How well do first-principles methods describe HfCl4 (P2/c)?

Density. Calculations give 3.899 g/cm³ with PBE+D3(BJ), 3.936 g/cm³ with rev-vdW-DF2, 3.97 g/cm³ with r2SCAN+rVV10, 3.65 g/cm³ with DFT-r2SCAN and 3.964 g/cm³ with r2SCAN+D3(BJ). In the lab it is 3.9 g/cm³.